DFT results

With HSE06@PBE, we obtain for a sheet of BiSb3Se4Te2 (-0.8% biaxial strain in its plane) a conduction band minimum below the vacuum level of 4.49 eV.

Calculations on a freestanding sheet of PbO (lead oxide) (at the lattice parameters of SnO) with DFT-PBEsol yield a conduction band minimum below the vacuum level of 1.87 eV.

With DFT-PBEsol, we obtain for a freestanding sheet of GeS (in-plane strain: +1%, biaxial) (remark: doubtful: it relaxed to a cell whose proportions differ from the given one's by over 8%) a conduction band minimum below the vacuum level of 3.32 eV.

Calculations on a freestanding sheet of P (uniaxial Δa/a_0 = +1.6%, with a the shortest lattice vector) with DFT-r2SCAN yield a conduction band minimum below the vacuum level of 4.14 eV.

With DFT-PBE, we obtain for a freestanding sheet of GeBiInTe4 (uniaxial strain of +2.4% parallel to the shortest primitive vector, no Poisson relaxation) (remark: doubtful) a conduction band minimum below the vacuum level of 5.20 eV.

Calculations on a freestanding sheet of SnO (tin oxide) (in-plane strain: -0.8%, biaxial) with DFT-PBE yield a conduction band minimum below the vacuum level of 2.92 eV.

Calculations on a freestanding sheet of PbSe (lead selenide) with DFT-HSE06 yield a conduction band minimum below the vacuum level of 2.97 eV.

Calculations on a freestanding sheet of ZrSnS4 (zirconium tin sulfide) (uniaxial ΔL/L_0 = +2% along the in-plane direction orthogonal to a shortest lattice vector) with DFT-PBEsol yield a conduction band minimum below the vacuum level of 6.37 eV.

Calculations on a freestanding sheet of ordered W0.5Mo0.5O3 with DFT-HSE06 (remark: doubtful) yield a conduction band minimum below the vacuum level of 7.99 eV.

Calculations on a freestanding sheet of VOBr with DFT-r2SCAN yield a conduction band minimum below the vacuum level of 5.30 eV.

Calculations on a freestanding sheet of AuCl (gold chloride) (at the lattice parameters of AuBr) with revPBE+D3(BJ) yield a conduction band minimum below the vacuum level of 3.69 eV.

Calculations on a freestanding sheet of PbZrBr6 (lead zirconium bromide) (in-plane strain: -1.5%, biaxial) with DFT-PBEsol yield a conduction band minimum below the vacuum level of 4.19 eV.